Calculated properties

amorphous InGaZnO4 with a low mass density of 5.53 g cm⁻³, Zn atom (bonded to 4 O at 1.88 to 2.15 Å), sample 4, generated by quenching, no defect introduced; LAK on r2SCAN geometries (remark: such values missed their lab check; a learned potential made the glass); electric quadrupole interaction constant C_Q(⁶⁷Zn) 34.3 MHz
Al0.75Sc0.25N (wurtzite, compensated vacancies, cation sites 2.08% vacant, N sites 2.08% vacant), fully relaxed, single Al35Sc12N47 SQS; r2SCAN+rVV10; crystal density 3.298 g cm⁻³; effective polar optical phonon frequency in the plane normal to c 615 1/cm; effective polar phonon frequency along c 480 1/cm
2H-tungsten diselenide, hydrogen interstitial (H_i), 2H polytype, at the measured lattice, charge +1, D3h symmetry, local vibrational mode: the highest of 2, 2-fold degenerate; PBEsol; ν_harm 1355 1/cm
the reaction Rh(EtCp)* + O* → Rh(cyclo[C(CHCH3)CHCHCHCH])* + OH* on Rh(211); harmonic transition-state theory on r2SCAN+rVV10//rev-vdW-DF2 (remark: the same calculation in rev-vdW-DF2 missed its lab check on barriers; the slab's lower magnetic state isn't used); log10 of the forward rate constant in site⁻¹ s⁻¹ at 200 °C and unit coverages 1.2; log10 of the forward rate constant in site⁻¹ s⁻¹ at 300 °C and unit coverages 3.4; log10 of the forward rate constant in site⁻¹ s⁻¹ at 400 °C and unit coverages 4.9; log10 of the reverse rate constant in s⁻¹ at 300 °C, per site at unit coverages -1.6
gas-phase reaction Sb(NHtBu)3 → Sb(NH2)(NHtBu)2 + Me2C=CH2; CCSD(T)//PBE0-D3(BJ) (remark: not checked against measurements); ΔH(298 K) of reaction 62.5 kJ mol⁻¹
In4/W(110), lowest-energy structure found, unreacted with the surface; RPBE (remark: the same calculation in r2SCAN+rVV10 missed its lab check); energy gain per atom on clustering of isolated adatoms (positive if clustering is favourable) 0.13 eV; E_(N−1) + E1 − EN (adsorbed clusters and isolated adatom) 0.24 eV; binding energy per atom relative to free atoms (positive = bound) 2.69 eV; dissociation energy into adsorbed 2-atom and 2-atom clusters 0.29 eV
zincblende Ge0.5Si0.5 (space group F-43m), iodine substitutional on germanium (IGe); r2SCAN (remark: this charge state isn't settled); shortest I–Si separation, defect charge -1 2.64 angstrom; distance of the I atom from the lattice site, charge -1 0.11 angstrom
gas-phase oxidative addition Ru(CH3)Cp(CO) + SiH2Cl2 → Ru(SiH2Cl)(CH3)CpCl(CO); ωB97M-V//ωB97X-D3(BJ) (remark: this method missed its lab check on activation energies; part of the path wasn't followed, so the barrier may be higher); H(TS) − H(separated reactants) at 298 K on the singlet (S = 0) surface -44.8 kJ mol⁻¹
vacuum-separated HfO2 (101) slab containing 8 cation planes and constructed from the non-centrosymmetric orthorhombic structure (space group Pca2_1), polar axis along c, under +3% biaxial strain, 1 OH⁻ adsorbed on the positive surface and 1 H⁺ on the negative surface per 39 Å² cell; r2SCAN+rVV10 (remark: not checked against measurements); average bond distance in metal layer 7 counting from the positively polarised surface 2.143 angstrom; average bond distance in metal layer 8 counting from the positively polarised surface 2.067 angstrom
H interstitial in a stack of amorphous Al2O3 between two TiN(001) electrodes with 5.2 more O per nm², at interface 1, 2.5 Å away from the last atomic plane of the electrode, 8.6×10¹³ cm⁻²; LAK (remark: one site in one model; not checked against measurements); E_f(EF,electrode) relative to molecular H2 -0.04 eV
free pair of neutral carbon and cobalt atoms, b = 0 trajectory on the lowest electronic state found, as a function of relative translational energy; scalar-relativistic ωB97M-V (remark: not checked against measurements); turning-point distance for a collision energy of 1000 eV 0.3382 angstrom; turning-point distance for a collision energy of 3000 eV 0.2097 angstrom
H-covered Si(100)-p(2×1) with all dimers doubly occupied (one H per dimer Si), F atom (bonded to Si of the surface; one of 2 alike) of reacted F2 (split into 2 × F (on Si)), adsorption density 0.85 nm⁻²; r2SCAN ΔSCF on r2SCAN+rVV10 geometries (remark: not checked against measurements; other products may be lower); F 1s BE shift (reference: F attached to F in F2 vapor) -6.03 eV; F 1s initial-state shift vs F bound to F in gaseous F2 -3.00 eV; final-state effect on the fluorine 1s core-level shift from fluorine bonded to another F atom in an isolated F2 molecule -3.03 eV
OH on Ir(111) in the presence of preadsorbed EtCp (1.9 ligands/nm²), lateral cell area: 1.61 nm²; rev-vdW-DF2; nearest-neighbour O_ads–Ir_surf distance 2.02 angstrom; d(O–H) in the adsorbate 0.98 angstrom
MoF3 (space group R-3c); optB88-vdW//rev-vdW-DF2 (remark: not checked against measurements; has imaginary modes; open d shells are described poorly without a U); formation free energy at 200 °C including harmonic vibrational contributions, with solid Mo and F2 gas at 1 bar as reference states -2.102 eV atom⁻¹; formation free energy at 300 °C including harmonic vibrational contributions, with solid Mo and F2 gas at 1 bar as reference states -2.045 eV atom⁻¹; formation free energy at 400 °C including harmonic vibrational contributions, with solid Mo and F2 gas at 1 bar as reference states -1.988 eV atom⁻¹
H-free amorphous silicon oxycarbide with 9 at.% C (Si42C10O64 model), one H2 molecule, at one supercell's bottleneck, ringed by 9 Si and 9 O atoms and centred 2.41 Å from the nearest atom of the empty host, with a closest H–O contact of 2.11 Å; PBE0-D3(BJ) on r2SCAN+rVV10 geometries (remark: not checked against measurements; the glass is a bond-switching model); energy barrier for permeation from the gas phase to the highest saddle point on the most favourable path through the glass 0.05 eV; percolation barrier for diffusion through the glass, measured from the deepest site 0.20 eV
gas-phase dissociative electron attachment e⁻ + Hf(NMe2)2(NEtMe) → Hf(NMe2)(NEtMe)⁻ + NMe2; B2GP-PLYP-D3(BJ)//ωB97X-D3(BJ) (remark: not checked against measurements); thermodynamic energy threshold E_thr at 0 K 3.88 eV